First-principles data

amorphous InGaZnO₄, O atom (bonded to 3 In and 1 Zn; 3.88 Å from the defect) at an O vacancy holding one H (charge +1; as H on metal; the missing O was bonded to 2 In and 2 Zn; nearest metals Zn at 1.9 Å, In at 2.0 Å, In at 2.4 Å, Zn at 2.5 Å and Zn at 3.8 Å)
functional: r²SCAN
remark: such values missed their lab check; a learned potential made the glass
electric quadrupole coupling constant C_Q of the O-17 nucleus: -2.09 MHz
EFG asymmetry parameter η: 0.88